{"compound": "Ba2 Li3 N4 Nb1", "space_group": "C2/c, No. 15", "method": "HISS+SOC", "calculated electronic band gap [eV]": 3.9}